DFT results

- P63mc ZnO containing 2.6×10²¹ cm⁻³ of Ti_Zn substitutional defects (6.25% of Zn sites), neutral dopants in a periodic supercell, undoped r2SCAN lattice parameters, without SOC: LAK on r2SCAN geometries (remark: not checked against measurements; dopant states pin the Fermi level, so the carrier count is an estimate) mean energy of the lowest majority-spin Ti d level in the conduction band (above the valence band edge) 3.13 eV, bottom of the lowest majority-spin Ti d level in the conduction band (above the valence band edge) 2.94 eV, top of the lowest majority-spin Ti d level in the conduction band (above the valence band edge) 3.24 eV, electron filling of the lowest-lying majority-spin titanium d level within the conduction band 49 %, share on Ti of the lowest majority-spin Ti d level in the conduction band 83 %
- MgO, Pt<sub>i</sub> defect: r2SCAN Bader charge of the Pt atom in charge state +2 0.45 e, Bader charge of the Pt atom in charge state +1 -0.06 e, Bader charge of the Pt atom in charge state 0 -0.55 e
- gas-phase dissociative electron attachment e⁻ + HfCp2F2 → HfCpF2 + Cp⁻: B2GP-PLYP-D3(BJ)//ωB97X-D3(BJ) (remark: not checked against measurements) thermodynamic threshold (T = 0 K) 2.31 eV
- inverse perovskite TlCa3N, r2SCAN lattice parameters and atomic positions: PBEsol + Boltzmann transport with a constant mean free path (remark: not checked against measurements) transverse orbital magnetoresistance Δρ/ρ at Bλ = 100 T nm (averaged over three axes) 0.90 %, transverse orbital magnetoresistance Δρ/ρ at Bλ = 1000 T nm (averaged over three axes) 25 %, orbital Δρ<sub>∥</sub>/ρ<sub>0</sub> averaged over three axes at Bℓ = 100 T·nm 0.057 %, orbital Δρ<sub>∥</sub>/ρ<sub>0</sub> averaged over three axes at Bℓ = 1000 T·nm 1.3 %
- wurtzite ZnO (P63mc), In on Zn's site next to a vacancy of Zn, charge -1, atom: In with 4 O at 1.99 to 2.20 Å, part of the defect: PBEsol ΔSCF on r2SCAN geometries (remark: such values missed their lab check, which had only other elements) In 3d core-level binding energy shift relative to substitutional In on the Zn site in charge state +1 -1.00 eV
- low-density amorphous InGaZnO<sub>4</sub> (5.53 g/cm³), 10 O atoms (those within 4 Å of the defect) at an O vacancy (charge 0; the missing O was bonded to 1 In and 2 Ga; nearest metals Ga at 1.5 Å, In at 1.7 Å, Ga at 2.5 Å, Zn at 3.3 Å and In at 3.4 Å): r2SCAN (remark: not checked against measurements; a learned potential made the glass) average defect-induced change in the initial-state O 1s binding energy of the same atoms -0.20 eV
- GaN, Cu<sub>Ga</sub> defect, spin state with total moment 2 μB for defect charge 0 and 1 μB for defect charge -1: HSE06 + one-dimensional multiphonon theory (remark: the carrier changes its orbital on the way; from an extrapolated curve; other routes probably dominate; such values missed their lab check badly, and real capture can be far faster) hole-capture cross section of the -1 charge state at 300 K, direct multiphonon process 1.8e-15 cm², hole-capture cross section of the -1 charge state at 150 K, direct multiphonon process 1.7e-15 cm², hole-capture cross section of the -1 charge state at 450 K, direct multiphonon process 2.6e-15 cm², C<sub>p</sub> (300 K, direct multiphonon capture, defect charge q = -1 before capture) 1.8e-08 cm³/s, thermal activation energy of σ<sub>p</sub> near 300 K, hole capture by the defect in charge state -1 0.02 eV
- wz-Al<sub>0.67</sub>Sc<sub>0.33</sub>N with a cation-site B concentration of 8.33%, (0001) film, -2% epitaxial strain, one Al<sub>28</sub>Sc<sub>16</sub>B<sub>4</sub>N<sub>48</sub> SQS supercell: r2SCAN+rVV10 effective coordination of Al atoms 4.0, average length of bonds to Al 1.887 Å, effective coordination of Sc atoms 4.0, average length of bonds to Sc 2.070 Å, effective coordination of B atoms 2.9, average length of bonds to B 1.501 Å
- decomposition CH<sub>3</sub>CH<sub>2</sub>CHC* → CH<sub>3</sub>CHCHC* + H* over Al-terminated γ-TiAl(110): harmonic transition-state theory on optB88-vdW//rev-vdW-DF2 (remark: the same calculation in rev-vdW-DF2 missed its lab check on barriers) log10(k<sub>1</sub>/s⁻¹), forward step, T = 200 °C 3.6, log10(k<sub>1</sub>/s⁻¹), forward step, T = 300 °C 5.3, log10(k<sub>1</sub>/s⁻¹), forward step, T = 400 °C 6.4, log10 k<sub>b</sub> (s⁻¹ per site, unit coverages) at 300 °C 3.1
- gas-phase reaction [InMe]2 → 2 InMe: a collision-limit estimate on ωB97M(2)//PBE0-D3(BJ) (remark: not checked against measurements; at the collision or kT/h limit) upper limit of log10 k∞ (k∞ in s⁻¹) at 200 °C 13.0, upper limit of log10 k∞ (k∞ in s⁻¹) at 300 °C 13.1, upper limit of log10 k∞ (k∞ in s⁻¹) at 400 °C 13.1
- amorphous HfO2 with 6.7 OH per nm², reaction HfCl4 → HfCl3* + Cl* at a full inhibitor layer of 2,2,6,6-tetramethyl-3,5-heptanedione (enol) (bound by Hthd + OH* → C11H19O2* + H2O; 1.7 per nm²), 1.19 nm² cell: r2SCAN+rVV10 (remark: not checked against measurements; in the adsorbed product the ligand only bridges to the surface; one patch of a glass that a learned potential made) reaction energy from the separated reactants to the adsorbed products -0.68 eV
- Ruddlesden-Popper Sr3Ti2O7 with 2 Sn for Ti in 2 formula units, lowest arrangement found, stress-free, space group P21/m, the ideal Ruddlesden-Popper cell's axes a ≤ b, single domain at 0 K and fixed strain: PBEsol (remark: the same calculation in r2SCAN+rVV10 missed its lab check) secant permittivity along b between ±1 MV/cm 32.3, b-axis polarisation at 1 MV/cm relative to zero field 2.77 μC cm⁻², b-axis energy storage density (ESD) at 1 MV/cm 1.38 J/cm³
- I-precovered Ru(0001) (2.5 I per nm²) with adsorbed Ru(PF<sub>3</sub>)<sub>5</sub>, periodic surface cell of 1.59 square nanometres: r2SCAN+rVV10//rev-vdW-DF2 (remark: the same calculation in rev-vdW-DF2 missed its lab check on clean surfaces; the layer has a lower arrangement that the search missed; the search may have missed a lower arrangement of the layer) adsorption energy E<sub>ads</sub> (negative = bound) -0.97 eV, shift in adsorption energy vs. the clean surface (positive if weaker) -0.18 eV
- amorphous Al2O3 with 7.2 OH per nm², MoO2Cl2 adsorbed on a full inhibitor layer of CF3C2H4SH (bound by CF3C2H4SH + OH* → C3H4SF3* + H2O; 2.7 per nm²), less one molecule per cell,, 1.11 nm² cell, gas at 10 Pa: transition-state theory on r2SCAN+rVV10 (remark: not checked against measurements; one patch of a glass that a learned potential made; the slab has a lower form; with estimated vibrations) log10 θ<sub>eq</sub> of the intact molecule at 400 °C, neglecting reactions -3.9
- gaseous HfH3Cl, name: chlorotrihydridohafnium: binary-encounter-Bethe (BEB) theory on Hartree-Fock orbitals with an ωB97M-V threshold (remark: not checked against measurements; Hartree-Fock's electronic state may differ from DFT's) peak electron-impact TICS 8.83 Å², incident electron energy at maximum ionization cross section 65 eV
- gaseous HfF(NH3), name: amminefluorohafnium: binary-encounter-Bethe (BEB) theory on Hartree-Fock orbitals with an ωB97M-V threshold (remark: not checked against measurements; its ionization threshold is unsure; Hartree-Fock's electronic state may differ from DFT's) peak electron-impact TICS 10.1 Å², incident electron energy at maximum ionization cross section 61 eV
- In_Ge point defect in unsupported puckered 2D GeS: rev-vdW-DF2 ground-state charge for electron chemical potential at midgap -1 e
- P2O5-SiO2 glass with an atomic ratio Si:P of 8:1 (model composition Si<sub>32</sub>P<sub>4</sub>O<sub>74</sub>), one CO molecule: r2SCAN+rVV10 (remark: not checked against measurements; the glass is a bond-switching model) binding energy at the deepest site in the host (free gas as zero, negative if bound, median across 5 cells) -0.30 eV, median of the minimum-energy-site solution energies of 5 cells (ZPVE included, free gas as reference, negative means bound) -0.27 eV
- gas-phase reaction AlH(N(CH3)2)2 → AlH(N(CH3)2) + N(CH3)2: a collision-limit estimate on CCSD(T)//PBE0-D3(BJ) with Lindemann falloff (remark: not checked against measurements) upper-limit log10 k (k in s⁻¹) at 300 °C with 100 Pa of N<sub>2</sub> as bath gas -15.4
- β-Si3N4 (P63/m), Ti on Si's site, charge -1, spin 1/2, about Cs symmetry, nucleus: Ti with 4 N at 1.93 to 1.99 Å, part of the defect and with the most spin: HSE06 (remark: transition-metal guests' couplings missed their lab check; the orbital term is left out, and may be large) ⁴⁷Ti anisotropic hyperfine coupling b (A∥ = a + 2b) -15.3 MHz
- a free-standing (111) film of 3 cation layers cut from monoclinic (P21/c) Hf0.5Zr0.5O2, Hf and Zr in alternate planes, in-plane lattice relaxed, with areas as cut, bare: one-shot HSE06 on r2SCAN+rVV10 orbitals and geometries (remark: this method missed its lab check; the k-mesh can miss a band edge) ionisation energy from the bulk band edge (mean of both faces) 8.02 eV
- an O vacancy near the interface of amorphous Al2O3 on bixbyite In2O3(001), 2.4 Å into the bixbyite In2O3 from interface 1, total charge +1, reaction: H in the O vacancy → the vacancy + H on a nearby anion: r2SCAN (remark: one path at one site in one model; not checked against measurements) forward barrier height 1.68 eV
- an isolated pair of neutral B and Na atoms, lowest electronic state found, spin-unrestricted: scalar-relativistic r2SCAN total spin squared ⟨S²⟩ at an interatomic distance of 0.05 Å 2.01, total spin squared ⟨S²⟩ at an interatomic distance of 0.07 Å 2.01, total spin squared ⟨S²⟩ at an interatomic distance of 0.1 Å 2.01, total spin squared ⟨S²⟩ at an interatomic distance of 0.125 Å 2.02, total spin squared ⟨S²⟩ at an interatomic distance of 0.15 Å 2.02, total spin squared ⟨S²⟩ at an interatomic distance of 0.2 Å 2.03
- SiBr2 adsorbed on Mo(110): RPBE//rev-vdW-DF2 (remark: the same calculation in rev-vdW-DF2 missed its lab check on binding energies; some starts fell apart, so it may be short-lived) harmonic ΔG<sub>ads</sub> at 200 °C, 10 Pa -1.10 eV, harmonic ΔG<sub>ads</sub> at 300 °C, 10 Pa -0.84 eV, harmonic ΔG<sub>ads</sub> at 400 °C, 10 Pa -0.59 eV